Computed values

crystal & space group & case & theory & remark & result \\
\hline
hydroxylated monoclinic HfO$_{2}$($\bar{1}$11) with 2.3 terminal OH and 2.3 bridging OH per nm², after 3.1 exchanges per nm² of OH for Cl & - & one impact of a neutral 50 eV Ar atom, incidence along the normal, b = 1.87 Å to O at the top and b = 0.10 Å to Hf at depth 1.0 Å below the top, aimed 0.1 Å from the highest Hf atom, slab at 0 K & PBEsol on r2SCAN geometries & not checked against measurements; the pseudopotentials make the closest collision's repulsion too high; one trajectory, not a mean; too near zero to tell its sign & E$_{final}$ − E$_{initial}$ (relaxed slab + outgoing species at rest vs. untouched slab + free projectile) 0.13 eV \\
Al$_{3}$Ru$_{2}$ & I4/mmm, No. 139 & randomly distributed substitutional Ru on Al sites, 5% Al-site defects, equivalent to 3.0 in every 100 lattice sites, spins initialized ferromagnetically & r2SCAN on PBEsol geometries & some moments ended antiparallel, which may not be the lowest order; this functional tends to overestimate metals' moments; relaxed without spin & site-averaged absolute magnetic moment 0.04 μB; largest absolute magnetic moment on any atom 1.57 μB \\
sinoite (N$_{2}$OSi$_{2}$) & - & pair made of Si-site B and N on the O site (B$_{Si}$–N$_{O}$), charge +1, spin 1/2, about C1 symmetry, nucleus: Si with 4 N at 1.66 to 1.77 Å, 1.75 Å from the atom with the most spin & DD-PBE0 on HSE06 geometries & the isotropic part lacks core polarization & isotropic HFCC of ²⁹Si 31.0 MHz; axial spin-dipolar term b of the ²⁹Si A-tensor (A∥ = a$_{iso}$ + 2b) 2.08 MHz \\
gaseous CoCp(CO)2 & - & name: dicarbonyl(cyclopentadienyl)cobalt & G0W0@ωB97X-D3(BJ)//ωB97X-D3(BJ) & not checked against measurements & binding energy of occupied level 7, counted from the highest, with levels of like energy grouped 13.4 eV; binding energy of occupied level 8, counted from the highest, with levels of like energy grouped 13.5 eV; binding energy of occupied level 9, counted from the highest, with levels of like energy grouped 13.9 eV; binding energy of occupied level 10, counted from the highest, with levels of like energy grouped 14.4 eV; binding energy of occupied level 11, counted from the highest, with levels of like energy grouped 14.7 eV; binding energy of occupied level 12, counted from the highest, with levels of like energy grouped 15.5 eV \\
O interstitial near where Al$_{2}$SiO$_{5}$ meets the (0001) face of GaN & - & 1.3 Å into the GaN from interface 2, the N face, (000-1), of GaN against Al2SiO5, bonded to 4 Ga at charge +2, bonded to 3 Ga at charge -2 & HSE & one site in one model & total spin magnetisation in charge state +1 1 μB; minimum bond length at the O atom (O–N bond), charge state +1 1.351 Å; atomic charge of O in the intrinsic atomic orbital basis, charge state +1 -0.41 e; maximum Hirshfeld spin moment on a single atom (N), charge state +1 0.64 μB \\
P_Ru substitutional defect in amorphous Ru$_{72}$B$_{28}$ & - & sample mean, one value per site & PBEsol on r2SCAN geometries & not checked against measurements; a learned potential made the glass; some hops differ from the host atom's; sites were chosen for an easy hop of the host's atom & vacancy binding energy, E$_{b}$, with a neighbouring Ru vacancy (positive if attractive) 0.36 eV \\
the aqueous oxidation of the Si-C bond of Si(OH)2F-CH2SiH3 (a cluster model of SiC or SiCO) by peracetic acid & - & 3 further explicit waters, etchant at 1 mol/L, an alternative to the lowest path found, multistep oxidation & LC-ωPBE-D3(BJ)/SMD//B3LYP-D4 & this method missed its lab check & overall free-energy barrier ΔG‡ (25 °C, largest climb from the reactants or any earlier minimum) 179.1 kJ mol⁻¹ \\
solid C24H54Ge3O3 (SMILES C[C](C)(C)[Ge]1([C](C)(C)C)[O][Ge]([C](C)(C)C)([C](C)(C)C)[O][Ge]([C](C)(C)C)([C](C)(C)C)[O]1) & - & R$\bar{3}$c molecular solid, 2 f.u. in each primitive cell, hypothetical packing borrowed from the analogous silicon compound & r2SCAN-D4//rev-vdW-DF2 & the same calculation in rev-vdW-DF2 missed its lab check on differences between like compounds & static energy of sublimation ΔE$_{sub}$, phonons and molecular vibrations excluded 135.4 kJ mol⁻¹; enthalpy of sublimation at 298 K, estimated as the static sublimation energy minus 2RT 130.4 kJ mol⁻¹; D4 dispersion contribution to the static sublimation energy 98.5 kJ mol⁻¹ \\
two-dimensional WSe$_{2}$ monolayer & - & one impact of a neutral 5 eV H atom, 0° incidence (along the surface normal), flight line 0.51 Å from Se at the top and 1.48 Å from W 1.7 Å beneath the top, slab temperature 0 K, depth = distance below the highest host atom, negative if above & r2SCAN molecular dynamics & one trajectory, not a mean & projectile depth d(t = 0.3 fs) -3.11 Å; projectile depth d(t = 2.3 fs) -2.48 Å; projectile depth d(t = 4.3 fs) -1.85 Å; projectile depth d(t = 6.4 fs) -1.22 Å; projectile depth d(t = 7.8 fs) -0.90 Å; projectile depth d(t = 9.3 fs) -0.90 Å \\
4H-CSi & P6$_{3}$mc, No. 186 & pair made of Si-site vanadium and a missing C atom, 4H polytype, charge +1, spin 1, on the hexagonal site of C and the hexagonal site of Si, about C3v symmetry, nucleus: C with 3 Si at 1.86 to 1.89 Å and 1 V at 2.01 Å, 2.01 Å from the atom with the most spin, mean of 3 alike & r2SCAN on HSE06 geometries & - & net spin within the atom's Voronoi cell -0.022 electrons \\
Zn$_{2}$SnO$_{4}$ (P$_{4122}$) doped with 3.1×10^21 cm^-3 Ta on Sn sites (25% substitution) & - & neutral dopants in a periodic supercell, undoped r2SCAN lattice parameters, without SOC & TASK on r2SCAN geometries & not checked against measurements; dopant states pin the Fermi level, so the carrier count is an estimate & doping-induced shift of the lowest VBM-derived level -0.354 eV; lowest-sublevel spectral weight of the split valence band edge E$_{v}$ 20 %; doping-induced shift of the second-lowest sublevel of the split valence band edge -0.124 eV; spectral weight w of the second-lowest-lying state split from the VB edge 53 %; doping shift of the third-lowest level of the split valence-band edge 0.053 eV; weight of the third-lowest level split from the VBM 22 % \\
interstitial H near the interface of amorphous Al2O3 on ZnO(11-20) & - & 1.8 Å into the amorphous Al2O3 from interface 1, bonded to 1 O at charge +1, bonded to 1 Al at charge -1, Fermi level at the VBM of ZnO, against H2 molecules & HISS & one site in one model; not converged with the cell's size; not checked against measurements & defect formation energy E$_{f}$ for q = +1 -3.70 eV \\
wurtzite ZnO & P63mc & Au on Zn's site, net spin 0 μB at charge +1 and 1 μB at charge 0 & HISS & a lower electronic state was found; such values missed their lab check & E(q = +1, R$_{eq}$ of q = 0) − E(q = +1, R$_{eq}$ of q = +1) 1.51 eV; E(q = 0, R$_{eq}$ of q = +1) − E(q = 0, R$_{eq}$ of q = 0) 2.10 eV \\
Co & Fm-3m & open step along [11-2] on the (111) surface, unreconstructed, one layer high, from the vicinal (354) surface with terraces 9.8 Å wide, for the Co atom with 6 neighbours within 2.94 Å & GGA-PBEsol & - & atomic shift from the bulk-truncated position perpendicular to the vicinal plane (positive toward the vacuum) -0.13 Å; average bond length change relative to bulk -2.9 %; ε$_{d}$ − E$_{F}$ (occupied states only) -2.05 eV; local magnetic moment 1.88 μB \\
SiH(CH$_{3}$)$_{3}$ adsorbed on the (0001) face of ruthenium with an existing adlayer of 2.5 acac/nm² & - & 1.59 nm² cell, acac: acetylacetonate & rev-vdW-DF2 & - & q$_{ads}$ (Bader) 0.00 e; change in work function due to adsorption 0.23 eV; largest harmonic frequency of the adsorbed species 3011 cm-1 \\
reaction Al(CH3CH(CH2)CH3)2(Cp)* → Al(CH3CH(CH2)CH3)(Cp)* + CH3CH(CH2)CH3* on Al-terminated D023-ZrAl3(110) & - & - & harmonic transition-state theory on RPBE//rev-vdW-DF2 & - & lg(k$_{rev}$/s⁻¹) at 300 °C, site-normalised, unit coverages 4.9; log10 of the reactive uptake coefficient per gas-surface collision at T = 300 °C -11.6 \\